CdZnO$_2$ in Cmc2$_1$ was studied in BEEF-vdW (remark: doubtful: it includes the strain energy of another functional's geometry), where its heat of formation equals -1.21 eV atom⁻¹. Pb$_2$Bi$_2$AsPO$_{10}$ in P1 was studied in PBEsol, where its heat of formation equals -1.59 eV atom⁻¹. Within r²SCAN, GaB$_4$As$_3$PSb in P1 is found to have a heat of formation of -0.07 eV atom⁻¹. Within r²SCAN, MgHgS$_2$ in Pmc2$_1$ is found to have a heat of formation of -0.92 eV atom⁻¹. Within PET-OMat-S (machine-learned potential), Y6CSe5 in C2/m is found to have a heat of formation of -1.63 eV atom⁻¹. Within MS-PBEl, Ti2BiSb in P21 (remark: doubtful: it includes the strain energy of another functional's geometry) is found to have a heat of formation of -0.38 eV atom⁻¹. In5Al2P5Sb2 in R3m was studied in GAM, where its heat of formation equals 0.07 eV atom⁻¹. Within WC, Sr2Pd2Ag in P4/mbm (remark: doubtful: it includes the strain energy of another functional's geometry) is found to have a heat of formation of -0.49 eV atom⁻¹. Within r2SCAN+SOC, HgZnSeTe in Pmn21 is found to have a heat of formation of -0.46 eV atom⁻¹. BaAgSi in P6$_3$/mmc was studied in LDA (remark: doubtful: it includes the strain energy of another functional's geometry), where its heat of formation equals -0.35 eV atom⁻¹. Within HSE06, ZrTaCSn in P-3m1 (remark: doubtful: it includes the strain energy of another functional's geometry) is found to have a heat of formation of -0.69 eV atom⁻¹. ZrTiAg in P4/nmm was studied in r2SCAN+D3(BJ)-ATM, where its heat of formation equals -0.05 eV atom⁻¹. RhBiS in P213 was studied in HSE06, where its heat of formation equals -0.59 eV atom⁻¹. Within BEEF-vdW, La3Pt4Zn2Cd2 in Imm2 (remark: doubtful: it includes the strain energy of another functional's geometry) is found to have a heat of formation of -0.81 eV atom⁻¹. Within PBEsol, Ta$_2$NbC$_3$ in P-3m1 is found to have a heat of formation of -0.67 eV atom⁻¹. Within LDA, Ba$_2$MgCd in P4/mmm (remark: doubtful: it includes the strain energy of another functional's geometry) is found to have a heat of formation of -0.19 eV atom⁻¹. Within PBEsol, Cr4AgZnTe4Se4 in Imm2 is found to have a heat of formation of -0.29 eV atom⁻¹. ScPdP in Pnma was studied in r²SCAN, where its heat of formation equals -1.35 eV atom⁻¹. Within SCAN, Ag$_7$AuSn in Imm2 (remark: doubtful: it includes the strain energy of another functional's geometry) is found to have a heat of formation of -0.01 eV atom⁻¹. Within LDA, Zr$_2$TeSe in Amm2 (remark: doubtful: it includes the strain energy of another functional's geometry) is found to have a heat of formation of -1.14 eV atom⁻¹. Within LDA, Na$_4$In$_4$AsP$_3$ in P1 (remark: doubtful: it includes the strain energy of another functional's geometry) is found to have a heat of formation of -0.31 eV atom⁻¹. Nb$_2$V$_2$C$_3$ in C2/m was studied in vdW-DF2 (remark: doubtful: it includes the strain energy of another functional's geometry), where its heat of formation equals -0.54 eV atom⁻¹. Within GAM, NiAl2O4 in Fd-3m (remark: doubtful: it includes the strain energy of another functional's geometry) is found to have a heat of formation of -1.77 eV atom⁻¹. Measurements on it find a formation enthalpy of -1915.9 kJ/mol (298 K). Within SevenNet-l3i5 (machine-learned potential), Mg$_5$In in Amm2 is found to have a heat of formation of -0.03 eV atom⁻¹.